According to r2SCAN, Ta3VO10 (Pm) (-1% uniaxial strain along [100]) has a maximum first-shell bond length around vanadium of 1.745 angstrom and an average transverse strain of 0.213 %.